Calculated properties

Q: What does r2SCAN give for PbZnF4 [I41/a, tetragonal]?
A: The calculated energy band gap is 4.79 eV.

Q: What does r2SCAN give for CsRuF3 [Pm-3m, cubic]?
A: The net magnetization is 0.00 μB/atom.

Task: estimate the LDA result for NaLi2Ba3F9 [P63/mmc, hexagonal] (compare: mixture).
Answer: DFT-LDA atomic volume 12.38 Å^3/atom and E_form calculated within the LDA -3.689 eV per atom

Task: estimate the r2SCAN result for EuNiAl4Si2 [P4/mmm, tetragonal].
Answer: calculated energy band gap 0.00 eV